Hf3ZrO8 (P-4m2), -2.25% biaxial strain in the (100) plane, other dimensions held by hybrid DFT (HSE06) -> calculated lowest direct bandgap 6.069 eV
LaAu$_2$Cu$_2$ (I4/mmm, tetragonal) by SOGGA -> enthalpy of formation -0.31 eV per atom
ordered TiSSe$_{0.5}$Te$_{0.5}$ (P3m1, trigonal) by DFT (LDA) -> atomic volume 19.8 Å³/atom
B$_2$PSb (R3m, rhombohedral) by PBEsol on HSE06 bands with spin–orbit coupling -> one-third of the trace of the electron mobility tensor at 300 K 601.5 cm²/Vs, basal-plane electron mobility at 300 K 580.5 cm²/Vs, electron mobility (∥ c, 300 K) 643.5 cm²/Vs, directionally averaged electron mobility in the plane of the applied strain at T = 300 K 612.0 cm²/Vs, mobility of electrons along the normal to the strained plane at T = 300 K 580.5 cm²/Vs
double perovskite strontium aluminum tantalate (Fm-3m, cubic) by DD-r2SCANH -> calculated E$_{gap}$ 6.04 eV
Cs$_5$AuI$_4$ (I4/mmm, tetragonal) by DFT (PBEsol) -> hole effective mass m$_h$* harmonically averaged over directions 1.255 mₑ, Voigt–Reuss–Hill shear modulus 4.44 GPa, Young's modulus (Voigt–Reuss–Hill average) 11.58 GPa, c$_{11}$ 15.76 GPa, c$_{12}$ 11.57 GPa
Hg$_2$OS (Cm, monoclinic) by hybrid DFT (HSE06) -> atomic volume 21.3 Å³/atom
InGaNSb (P2$_1$/m, monoclinic) by TM (remark: doubtful: it includes the strain energy of another functional's geometry) -> enthalpy of formation 0.06 eV per atom
SrLiSb (P-6m2, hexagonal) by AM05 (remark: without LO-TO splitting) -> ω$_{max}$(Γ) 384 1/cm
K$_3$NbS$_4$ (I-43m, cubic) by r2SCAN+rVV10 -> atomic volume 28.2 Å³/atom
Ta2SiB (P63/mmc) by DFT (LDA) -> enthalpy of formation -0.58 eV per atom
ZnCrF6 (R-3), -2.4% uniaxial strain along [0001] by mBJ -> net spin moment 0.25 Bohr magnetons per atom
Ta$_2$VC$_3$ (P-3m1, trigonal) by RPA@r2SCAN -> enthalpy of formation -0.64 eV per atom
NaClF$_2$ (R-3m, rhombohedral) by DD-RSH-CAM -> calculated E$_{gap}$ 7.73 eV
HfSSe (P3m1, trigonal), at 4 GPa by vdW-DF2 -> atomic volume 23.7 Å³/atom
Ca$_2$VO$_4$ (I4/mmm, tetragonal), using the Sr$_2$VO$_4$ cell parameters by SevenNet-l3i5 (machine-learned potential) (remark: without LO-TO splitting) -> ω$_{max}$(Γ) 558 1/cm
K2IBr3 (C2/m) by PET-OMAD-S (machine-learned potential) -> incompressibility 9 GPa
RbCsMgCl$_4$ (I4mm, tetragonal) by DFT (r2SCAN) -> unit-cell edge length a 5.051 angstrom, cell parameter along the c axis 16.63 angstrom, density 3.008 g/cc, mean nearest-neighbour distance 2.768 angstrom, ⟨d$_{NN}$⟩ for Cl 2.516 angstrom
CdI2-type hafnium disulfide, (0001) plane strained biaxially by -0.75% by r2SCAN+rVV10 -> calculated lowest direct bandgap 2.210 eV
SrSn$_2$Bi (P4/mmm, tetragonal) by DFT (r2SCAN) -> calculated E$_{gap}$ 0.00 eV
wurtzite cadmium telluride (P6$_3$mc, hexagonal) by bond-order (force field) -> lowest Γ-point phonon frequency excluding acoustic modes (imaginary reported as negative) 46.51 1/cm
SrPtGe3 (I4mm) by DFT (PBEsol) -> lowest Γ-point phonon frequency excluding acoustic modes (imaginary reported as negative) 89.84 1/cm
ordered AlSe$_{0.5}$S$_{0.5}$ (R3m, rhombohedral) by SCAN+rVV10 (remark: doubtful: it relaxed to a cell whose proportions differ from the given one's by over 8%) -> atomic volume 21.6 Å³/atom
vacancy-ordered double perovskite rubidium hexachlorotitanate (Fm-3m, cubic) by r2SCAN+D3(BJ) -> orientationally averaged electronic relative permittivity ε$_r$,∞ 3.228, mean long-wavelength refractive index 1.797, birefringence Δn (n$_e$ − n$_o$) 0.000